With r²SCAN+rVV10, we obtain for Pca2₁ HfO2 with 12.5% Y on cation sites and compensating vacancies on 3.12% of O sites, dopants filling adjacent cation planes perpendicular to the b axis in turn (stress-free, Hf28Y4O62 cell, single domain, axis 1 the long one and 3 along the polarization as counted from fluorite) (remark: not checked against measurements) an e33 of -1.05 C/m², an e31 of -0.97 C/m², an e32 of -1.26 C/m², an e15 of 0.00 C/m² and an e24 of 0.55 C/m².
Calculations on Be at the Al position in NbAl3 (I4/mmm, #139) (the lowest of the inequivalent sites) with optB86b-vdW on r²SCAN geometries (remark: not checked against measurements) yield a Be impurity formation energy, referenced to bulk Be and bulk Al of 0.70 eV.
Calculations on vacancy-assisted Be migration in PtAl2 (Fm-3m, #225) (on Al's site, paired with a vacancy of Al) with r2SCAN yield a QTAIM (Bader) net atomic charge of Be at the saddle point of 1.50 e, a m_Be at the TS of 0 μB, a transition-state relaxation volume of -10.4 Å3, a d_min(Be-Pt) at the TS of 2.46 Å and a d_min(Be-Al) at the TS of 2.83 Å.
With RPBE, we obtain for interstitial C at the coincidence interface of RuAl(110) with O-terminated α-quartz SiO2(0001) (one solute atom per 1.26 nm², matched at 10:6 surface cells, rotated by 0°, SiO2 strained by 1.1% and -1%) (remark: the same calculation in r2SCAN missed its lab check; an idealized interface, with no sites tried inside the SiO2; the partner has distorted; the host has moments that may be an artifact; the interface was relaxed in a higher electronic state; the conductor would break within itself first; the fracture surfaces are metastable; the bare oxygen-rich face may have a lower form) a solute-induced change in the work of separation per solute atom in the Rice-Wang model, solute on the RuAl side after fracture (negative = embrittling) of -0.33 eV.
Calculations on a Hf atom (bonded to 4 N, and to O of the surface) of intact adsorbed Hf(NEtMe)4 on Si(100)-2×1 surface saturated with H–Si–Si–OH dimers, all oriented the same way within a row (coverage 0.42 per nm²) with r²SCAN on r²SCAN+rVV10 geometries (remark: the surface is metastable, as it has a lower form; at best metastable, as a reacted form is lower) yield a Bader atomic charge q(Hf) in the electronic ground state of 2.37 e, a Bader atomic charge q(Hf) in the core-hole final state, hole charge counted of 2.36 e and a number of electrons gained by the adsorbate on core-hole formation from Bader analysis, which overestimates the charge transfer of 0.14.
Calculations on the etch step *GeF2 + *O + HF(g) + H2O(g) → *GeF2-F + *O-H + H2O(g) (HF splitting its H-F bond over GeF2 and O, with H2O as the proton's relay) on rutile GeO2(110) covered by 5.6 terminal F and 5.6 bridging F atoms per nm² (at a site with one Ge that starts bonded to O at 1.84, O at 1.84, O at 1.86, O at 1.86, F at 1.92 and F at 1.92 Å, 1.07 nm² cell) with r²SCAN+rVV10 (remark: other bonds change too; sensitive to the slab's thickness; the saddle covers only part of the step) yield a Ge-F distance at the transition state (a bond that the reaction forms) of 2.21 Å, an O-H bond length at the saddle point, shorter of two new bonds of 1.26 Å, an O-H distance at the TS (longer of the two bonds formed) of 3.08 Å, a scissile F–H bond length in the transition structure of 1.10 Å and a scissile O–H bond length in the transition structure of 0.98 Å.
Calculations on Mn on N's site in TaN (P-62m) with r2SCAN (remark: not checked against measurements; may not be converged with the cell's size) yield a solution energy of Mn relative to bulk Mn and N2 of 7.41 eV.
Calculations on a complex of the Na interstitial and Sn at the Si position in α-quartz SiO2 (charge 0, spin 1/2, about C1 symmetry, nucleus: O with 1 Si at 1.60 Å, 1 Sn at 2.05 Å and 1 Na at 2.42 Å, 2.05 Å from the atom with the most spin) with HSE06 yield a N_p↑ − N_p↓ in the atom's PAW sphere of 0.135 electrons.
With r2SCAN, we obtain for a complex of an O-site vacancy and Si at the Hf position in baddeleyite-type HfO2 (on the O site with 3 Hf neighbours at a mean 2.08 Å, net spin 0 μB at charge -2 and 1 μB at charge -3, in a metastable form at charge -2) (remark: it has rearranged away from the named sites; one charge is never the lowest (negative U); such energies were too low in their lab check) a vertical excitation energy from the defect level to the CBM, initial charge state -3 of 1.60 eV.
Calculations on a complex of a native O interstitial and Hf at the La position in hexagonal La2O3 (charge +2, spin 1/2, about C1 symmetry, nucleus: La with 8 O at 2.34 to 3.14 Å, 4.88 Å from the atom with the most spin) with DD-PBE0 on HSE06 geometries (remark: the isotropic part lacks core polarization) yield a ¹³⁹La isotropic hyperfine coupling constant of 6.23 MHz and a ¹³⁹La dipolar hyperfine term A_dip (A∥ = A_iso + 2A_dip) of 4.55 MHz.
Calculations on Si–Ge bond oxidation by aqueous H2O2/NH3 in the Si(GeH3)2(OH)-GeH3 cluster model of SiGe (3 further explicit waters, etchant at 1 mol/L, its parts already together, multistep oxidation) with LC-ωPBE-D3(BJ)/SMD//B3LYP-D4 (remark: this method missed its lab check; the change with temperature is unreliable; ωB97M-V's barriers for Ge and SiGe are far above those from measured etch rates) yield a log10 k (Eyring, per bond, k in s⁻¹, 80 °C, 1 M preassociated etchant) of -1.2.
With r²SCAN ΔSCF on HSE06 geometries, we obtain for a Hf atom (bonded to 6 O at 2.07 to 2.32 Å; 2.1 Å from the defect's centre; 1.1 Å into the orthorhombic Hf0.5Zr0.5O2 from the interface) at an O vacancy (charge 0; at the interface) in a stack of o-Hf0.5Zr0.5O2(100) on a-Al2O3 (remark: atoms' shifts narrowly missed their lab check; one small model of the interface; the alloy is an ordered stand-in; the frozen core made Hf's shifts 21% too large in test molecules) a ΔBE Hf 4f vs. the mean reference line in pristine orthorhombic Hf0.5Zr0.5O2 of -0.72 eV.
With BEEF-vdW on rev-vdW-DF2 geometries, we obtain for an ordered monolayer of the thiol C10H5F17S (R-SH → RS* + H*, R = 1H,1H,2H,2H-perfluorodecyl, H* on a surface anion) on pristine m-ZrO2(001) (3.73 molecules per nm², 1 per cell) (remark: not checked against measurements; the surface may rebuild to a lower form) an average reaction energy per adsorbate (uncoated surface and gas as reference, negative = favourable) of -1.72 eV.
Calculations on an O atom (bonded to 1 In and 3 Zn; 2.92 Å from the defect) at interstitial H (charge +1; as a hydroxyl; nearest metals Zn at 2.2 Å, Zn at 2.3 Å, Zn at 2.5 Å, Zn at 2.7 Å and Zn at 2.7 Å) in amorphous In-Zn oxide (In:Zn = 1:3) with r2SCAN (remark: such values missed their lab check; a learned potential made the glass) yield an oxygen-17 quadrupolar coupling C_Q of -1.47 MHz and a quadrupolar asymmetry of 0.40.
Calculations on the transition state of the gas-phase ligand exchange Pt(acac)2 + SiH(CH3)3 → PtH(acac) + Si(CH3)3(OC(CH3)(CHC(CH3)(O))) (singlet path, step 2 of 2; acac: acetylacetonate) with ωB97X-D3(BJ) yield a distance between the Pt and O atoms whose bond is broken in the reaction of 2.02 Å, a Mayer bond index of the Pt-O bond that the reaction cleaves of 0.49, a distance between the Si and H atoms whose bond is broken in the reaction of 2.95 Å, a Mayer bond index of the Si-H bond that the reaction cleaves of 0.02, a Pt–H distance (bond formed in the reaction) of 1.53 Å and a Mayer bond order for the platinum–hydrogen bond established in the course of the reaction of 0.94.
With r2SCAN, we obtain for interstitial hydrogen in amorphous indium gallium oxide (In:Ga = 1:2) (mean over samples, Fermi level at the conduction band minimum, against ½H2) (remark: a learned potential made the glass; the activation energy is too high, to judge by measurements) a sum of the lowest formation energy and the long-range migration barrier, charge +1 of 0.31 eV.